## adsorbate-free Pt(111) surface, ordered monolayer of the sulfonic acid C18H38O3S (R-SO3H → RSO3* + ½ H2, R = octadecyl), 4.28 molecules per square nanometre, with 2 in the computational cell
BEEF-vdW on rev-vdW-DF2 geometries results
remark: not checked against measurements
WF of the uncoated surface: 5.92 eV

## H interstitial close to the Ge(001)/HfO<sub>2</sub> interface, 3.9 Å into Ge, measured from interface 1, the upper (001) Ge face in contact with HfO<sub>2</sub>, 1 Ge bonds (q = +1), 1 Ge bonds (q = -1)
TASK results
remark: one site in one model; shallow levels aren't counted; includes a wider rearrangement of the stack; its depth differs with its charge
stable charge state throughout the Ge band gap: 1 e

## α-quartz silicon(IV) oxide [P3<sub>2</sub>21], iridium interstitial, charge 0, spin 1/2, about C1 symmetry, nucleus: Ir with 2 O at 1.97 to 2.11 Å and 1 Si at 2.25 Å, part of the defect and with the most spin
HSE06 hybrid DFT results
site spin magnetisation (Voronoi-cell integration): 0.887 electrons
site-projected net spin of s character (PAW sphere): 0.283 electrons
N<sub>p</sub>↑ − N<sub>p</sub>↓ in the atom's PAW sphere: 0.003 electrons
d-orbital spin population in the atom's PAW sphere: 0.747 electrons

## hydroxylated bixbyite In2O3(111), with 3.4 bridging OH per nm², W atom (in F5W; bonded to 5 F, and to O of the surface) of the adsorbed product of the step O-H* + WF6 → O-WF5* + HF, coverage 0.56 per nm²
r²SCAN ΔSCF on r²SCAN+rVV10 geometries results
remark: its lab check passed, but had no case like this; its calibration, in a metal, may not carry over; the product may have lower forms; less sure, as electrons probably drifted into a level that the hole pulls down; functionals disagree widely; less sure for a transition metal in a compound
W 4f7/2 core-level binding energy (CLBE, from the surface's pre-adsorption vacuum level, aligned to one measured peak): 41.17 eV

## 2-atom Mg cluster on the β-Si<sub>3</sub>N<sub>4</sub>(10-10) surface terminated by 4.5 NH<sub>2</sub> and 4.5 NH per nm², lowest-energy 3D or upright configuration
r²SCAN+rVV10 results
min. d(Mg–Mg), intracluster: 3.31 Å
minimum distance to surface N atoms: 2.30 Å
sum of the Bader charges of the cluster atoms: 0.31 e
Hirshfeld-partitioned net spin moment on the supported cluster: 0.0 μ_B
metal–support adhesion energy of the whole cluster, with the free cluster held in its adsorbed shape (positive if bound): 0.87 eV

## Sc diffusion in bulk hcp Ru
RPBE results
remark: the same calculation in r2SCAN missed its lab check
energy of Sc in the substitutional position above its ground-state configuration there: 0.00 eV
E(Sc_Ru + V_Ru pair) − E(most stable Sc state there): 2.31 eV

## a-InGaZnO (In:Ga:Zn = 5:1:6), Zn atom (bonded to 4 O at 1.90 to 2.19 Å), non-defective cell, melt-quench realization 5
HSE06 on r²SCAN geometries results
remark: such values missed their lab check; a learned potential made the glass; the sign means little, as η is near 1
⁶⁷Zn quadrupolar coupling constant C_Q: -27.1 MHz

## Aurivillius-phase strontium bismuth tantalum oxide [Cmc2<sub>1</sub>], indium-on-bismuth substitution
HSE06 hybrid DFT results
remark: a further charge may be stable; a lower state may be missing
lowest stable net charge: -2 e

## *NH<sub>3</sub> → *NH<sub>2</sub> + *H on CO*-precovered Mo(321), 9.0 CO* nm⁻², A = 1.11 nm²
r²SCAN+rVV10//rev-vdW-DF2 results
remark: the same calculation in rev-vdW-DF2 missed its lab check on clean surfaces' barriers; the layer has a lower arrangement that the search missed; the search may have missed a lower arrangement of the layer
E<sub>TS</sub> − E<sub>IS</sub>, with the adsorbed reactant as initial state: 1.25 eV
change in apparent activation energy relative to the clean surface, both measured from the gas phase: 0.38 eV

## SiH<sub>3</sub>SiH<sub>2</sub>* dissociation into SiH<sub>3</sub>* and SiH<sub>2</sub>* on the Si/Ti-terminated Ti<sub>5</sub>Si<sub>3</sub>(0001) surface
r²SCAN+rVV10//rev-vdW-DF2 results
remark: not checked against measurements; run without spin, with rev-vdW-DF2's change with spin added; the program warned about an electronic state
ΔE of reaction with adsorbates at infinite separation: -1.01 eV

## Ta2Si [I4/mcm], free-standing 0.72 nm thick (100) film, 7 atomic layers, both faces Si-terminated
RPBE on rescaled r²SCAN geometries results
remark: this method missed its lab check on elements' work functions
workfunction ϕ: 4.51 eV

## non-crystalline Al<sub>2</sub>O<sub>3</sub> confined between the (001) faces of two TaN electrodes, Ta atom (bonded to 6 N at 2.24 to 2.30 Å and 1 Ta at 2.79 Å; 2.2 Å into the electrode from the electrode's outer plane) in a stack
r²SCAN ΔSCF results
remark: atoms' shifts narrowly missed their lab check; one small model of the interface; the stack has a lower, rebuilt form
Ta 4f binding energy relative to gas-phase TaF<sub>5</sub> (solid referenced to the Fermi level, gas to the vacuum level): -12.11 eV
Ta 4f BE shift vs. the electrode-interior average: -0.34 eV

## C [Fd-3m], Fe on C's site, in its lowest form at each charge
HSE06 hybrid DFT results
remark: it may have changed its form
thermodynamic transition level (0/-1) relative to the valence band maximum, uniaxial stress along [110] giving +1% strain, energetically preferred orientation: 3.800 eV

## tetragonal (P42/nmc) Hf0.25Zr0.75O2 with Al on 12.5% of the cation sites and compensating vacancies on 3.12% of the O sites, stress-free, one quasi-random Zr21Hf7Al4O62 cell
DFT-LDA results
remark: not checked against measurements; the tetragonal cell is distorted, and is tetragonal only on average
smallest pseudocubic lattice constant: 4.994 Å
b<sub>pc</sub> (a<sub>pc</sub> ≤ b<sub>pc</sub> ≤ c<sub>pc</sub>): 5.023 Å
pseudocubic long-axis length: 5.085 Å

## AlI<sub>3</sub>* on Al/Co-terminated CoAl(110) precovered with 6.6 Cl*/nm², A = 0.91 nm²
RPBE//rev-vdW-DF2 results
remark: the same calculation in rev-vdW-DF2 missed its lab check on clean surfaces; the layer rearranges into a higher form than its reference, and a lower one may exist; an adsorbate has partly split; it may split as it lands; a ligand has nearly left the adsorbed molecule
ΔE<sub>ads</sub> relative to the clean surface (positive = weaker adsorption): 2.40 eV

## initially bare α-Al2O3(1-102), after replacing 0.8 O per nm² by S, reaction O(surface) + 1/2 S2(g) → S(surface) + 1/2 O2(g), 1.22 nm² cell
HSE06//r²SCAN+rVV10 results
remark: not checked against measurements
mean differential reaction energy over the range from zero to this coverage: 2.24 eV